amorphous InGaZnO4 (a-InGaZnO4), O atom (bonded to 2 Ga and 1 Zn; 2.97 Å from the defect) at interstitial H (charge -1; as H on metal; nearest metals Zn at 1.7 Å, Ga at 1.7 Å, Ga at 3.1 Å, In at 3.4 Å and In at 3.4 Å) by LAK on r2SCAN geometries (remark: such values missed their lab check; a learned potential made the glass; usually not the lowest form at this charge; includes a lasting rearrangement of the glass) -> ¹⁷O quadrupolar coupling constant C_Q 3.31 MHz